Simulation summary

[r²SCAN] F4O2Rb2Te (space group C2/m, no. 12), (110)-oriented surface, slab thickness = 20.7 Å: surface energy = 0.21 J/m2
[HSE] CdGaSbTe (space group R3m), (11-20) surface, 6.6 Å film: surface energy = 0.37 J/m2
[GGA-PBEsol] AlMgNiPt (space group F-43m, no. 216), (110)-oriented surface, slab thickness = 8.5 Å: surface energy = 1.39 J/m2
[r2SCAN+rVV10] Na3LaCl6 (space group R-3), (10-10) surface, 8.1 Å film (remark: doubtful: the cell, or its vacuum, may be too small for this result): surface energy = 0.26 J/m2
[HSE] Zr3RhPd2Al3 (space group P-62m), (10-10) surface, 18.5 Å film (remark: doubtful: it includes the strain energy of another functional's geometry): surface energy = 2.01 J/m2
[PET-OMat-S (machine-learned potential)] TaNbN2 (space group P-62m), (10-10) surface, 5.9 Å film: surface energy = 2.64 J/m2
[GGA-PBEsol] NaSe2Sm (space group R-3m, no. 166), (11-20)-oriented surface, slab thickness = 4.2 Å: surface energy = 0.63 J/m2
[DFT-LDA] AsCr2 (space group P4/nmm, no. 129), (100)-oriented surface, slab thickness = 10.5 Å (remark: doubtful: it includes the strain energy of another functional's geometry): surface energy = 2.26 J/m2
[DFT-LDA] ordered Ti2Ga0.5Al0.5N (space group P-6m2, no. 187), (11-20)-oriented surface, slab thickness = 7.4 Å (remark: doubtful: it includes the strain energy of another functional's geometry): surface energy = 2.68 J/m2
[r2SCAN+SOC] Ru2Pt3 (space group R-3m), (10-11) surface, 9.4 Å film: surface energy = 2.42 J/m2
[HSE12s] CuPd3Pt2 (space group P4/mmm, no. 123), (101)-oriented surface, slab thickness = 10.7 Å (remark: doubtful: it includes the strain energy of another functional's geometry): surface energy = 1.54 J/m2
[r²SCAN] AgGe2Sr2 (space group C2/m, no. 12), (001)-oriented surface, slab thickness = 9.8 Å: surface energy = 0.99 J/m2